Simulation summary

According to HSE06 hybrid DFT, CaAl₄(100) in I4/mmm, #139 (thickness t = 10.7 Å) has a WF of 3.86 eV.
According to BEEF-vdW, NiFe(001) in I4₁/amd, #141 (thickness t = 12.4 Å) has a WF of 4.76 eV.
At the r2SCAN meta-GGA level, the (010) surface of Ca6Zn5Ga in Cmmm (22.9 Å film) shows a WF of 3.07 eV.
According to MVS, La₂CoSi(11-20) in R3m, #160 (thickness t = 4.0 Å) has a WF of 3.03 eV.
At the r2SCAN+rVV10 level, the (11-20) surface of YCu3P2 in P-3m1 (7.9 Å film) shows a WF of 3.77 eV.
At the DFT (PBEsol) level, HfNb₂IrO₈(010) in Cmmm, #65 (thickness t = 10.2 Å) (remark: doubtful: the run may have ended in a false, metastable or unconverged electronic or spin state) shows a WF of 4.61 eV.
At the HSE12s level, Heusler NbCo₂Al(110) (thickness t = 4.2 Å) (remark: doubtful) shows a WF of 4.56 eV.
According to BLYP, FeRhPd(110) in P4/nmm, #129 (thickness t = 5.7 Å) has a WF of 4.29 eV.
According to r2SCAN meta-GGA, PtB(10-10) in P-3m1, #164 (thickness t = 13.3 Å) (remark: doubtful) has a WF of 5.45 eV.
According to r2SCAN+SOC, the (100) surface of LaTaGe in P4/nmm (8.1 Å film) has a WF of 3.21 eV.
At the r2SCAN meta-GGA level, CaMg₂Cu₂(100) in I4/mmm, #139 (thickness t = 6.2 Å) shows a WF of 3.50 eV.
According to r2SCAN meta-GGA, ScTi₄Ir₅(110) in P4/mmm, #123 (thickness t = 8.3 Å) has a WF of 4.35 eV.
According to r2SCAN+SOC, Zr₂Ti₃Si₄(010) in P2₁/c, #14 (thickness t = 6.8 Å) has a WF of 3.20 eV.
According to r2SCAN meta-GGA, YZr₃(0001) in P6₃/mmc, #194 (thickness t = 5.2 Å) has a WF of 3.45 eV.
At the DFT-LDA level, MgSc₂Hf(10-10) in R-3m, #166 (thickness t = 5.5 Å) shows a WF of 2.98 eV.
According to r2SCAN meta-GGA, Hf₆In₅Sb(010) in Cmmm, #65 (thickness t = 13.2 Å) has a WF of 3.88 eV.
At the optB86b-vdW level, ScGe₂(100) in Cmcm, #63 (thickness t = 7.7 Å) shows a WF of 3.48 eV.
According to TASK, NbCoAl(100) in Pnma, #62 (thickness t = 12.1 Å) has a WF of 3.85 eV.
At the r2SCAN meta-GGA level, a neutral Si_Bi center in a sheet of SiBiTe₃ (30-atom supercell) shows a WF of 4.99 eV.
According to SOGGA, BaMnRhP₂(100) in I-4m2, #119 (thickness t = 3.9 Å) has a WF of 4.27 eV.
At the r2SCAN+SOC level, the (101) surface of BaRhB in P4/nmm (10.8 Å film) shows a WF of 3.10 eV.
According to HSE06 hybrid DFT, the (001) surface of LaCoGe2 in Cmcm (12.6 Å film) has a WF of 3.82 eV.
At the HSE06 hybrid DFT level, LaYIrGa(010) in Amm2, #38 (thickness t = 4.2 Å) shows a WF of 2.17 eV.
According to r2SCAN+SOC, the (10-10) surface of TaAs in P63/mmc (14.4 Å film) has a WF of 4.45 eV.